Compound; Symmetry; Case; Method; Remark; ΔH_f [eV atom⁻¹]; expt.
covellite CuS; P63/mmc; -; r2SCAN meta-GGA; -; -0.30; formation enthalpy -53 kJ/mol (hexagonal)
BaY2Se3; P-3m1; P-3m1 order; HSE06 hybrid DFT; doubtful: it includes the strain energy of another functional's geometry; -2.05; -
Cu₂Mn; P2₁/m; -; DFT (PBEsol); -; 0.09; -
Mo₄SSe₉Ti; P3m1; -; DFT (PBEsol); doubtful: it includes the strain energy of another functional's geometry; -0.58; -
Ca₃LaTe₄; Cmmm; -; PET-OMAD-S (machine-learned potential); -; -1.57; -
Cd₄O₅Zn; R3m; -; DFT (PBEsol); -; -1.07; -
AgScTe₂; I4̄2d; -; DFT (PBEsol); -; -0.59; -
cobalt digermanide; C2/m; -; optB86b-vdW; doubtful: it includes the strain energy of another functional's geometry; -0.14; -